## cubic RuSi in Pm3̄m, vacancy-assisted Nb migration, on Si's site, paired with a vacancy of Si
optB86b-vdW on r2SCAN geometries results
remark: not checked against measurements; may not be converged with the cell's size
solute-vacancy binding energy (positive if they attract): 0.36 eV

## tetragonal Al₃Ti in I4/mmm, vacancy-assisted Cr migration, starting from Cr on Al's site and a vacancy of Al, whose lowest pair has Cr moved to Ti's site
RPBE on r2SCAN geometries results
remark: not checked against measurements; the host rearranges differently round the pair and the lone vacancy
solute-vacancy binding energy (positive if they attract): 0.35 eV

## trigonal Al₃Ni₂ in P3̄m1, vacancy-assisted Sb migration, starting from Sb on Ni's site and a vacancy of Ni, whose lowest pair has Sb moved to Al's site
RPBE on r2SCAN geometries results
remark: not checked against measurements; may not be converged with the cell's size; the host rearranges differently round the pair and the lone vacancy
solute-vacancy binding energy (positive if they attract): 1.43 eV

## trigonal CW₂ in P3̄1m, vacancy-assisted Cr migration, on W's site, paired with a vacancy of W
RPBE on r2SCAN geometries results
remark: not checked against measurements
solute-vacancy binding energy (positive if they attract): 0.12 eV

## TaB2 in P6/mmm, K migration by the vacancy mechanism, on Ta's site, paired with a vacancy of Ta
RPBE on r2SCAN geometries results
remark: not checked against measurements
solute-vacancy binding energy (positive if they attract): -0.01 eV

## cubic AlOs in Pm3̄m, vacancy-assisted Ni migration, on Os's site, paired with a vacancy of Os
PBEsol on r2SCAN geometries results
remark: not checked against measurements
solute-vacancy binding energy (positive if they attract): 0.17 eV

## cubic CNb in Fm3̄m, vacancy-assisted Ir migration, on C's site, paired with a vacancy of C
PBEsol on r2SCAN geometries results
remark: not checked against measurements; the ideal crystal is unstable in this method
solute-vacancy binding energy (positive if they attract): 0.02 eV

## orthorhombic Si₂Ti in Cmcm, vacancy-assisted Cd migration, on Si's site, paired with a vacancy of Si, axes a < c < b
optB86b-vdW on r2SCAN geometries results
remark: not checked against measurements
solute-vacancy binding energy (positive if they attract): 0.00 eV